DFT results

Li₂PdO₂ (space group #71), +3% biaxial strain in the (100) plane, other dimensions held
functional: PBE
mean nearest-neighbour (NN) spacing: 2.026 Å
shortest O–neighbor distance in the first coordination shell: 2.015 Å
largest O–ligand distance in the first coordination shell: 2.091 Å

Zr₃Ge₃N₈ (space group #44), +2% uniaxial strain along [001], other dimensions held
functional: PBE
mean nearest-neighbour (NN) spacing: 1.992 Å
shortest Zr–neighbor distance in the first coordination shell: 2.060 Å
largest Zr–ligand distance in the first coordination shell: 2.308 Å

Be₅Zn (space group #191), on the lattice of Be5Sc
functional: PBE
mean nearest-neighbour (NN) spacing: 2.262 Å
mean bond length between the Zn site and its 18 nearest neighbours: 2.781 Å

Fe₇Ge₄ (space group #187), +1% biaxial strain in the (11-20) plane, other dimensions held
functional: PBE
mean nearest-neighbour (NN) spacing: 2.408 Å
shortest Ge–neighbor distance in the first coordination shell: 2.354 Å
largest Ge–ligand distance in the first coordination shell: 2.708 Å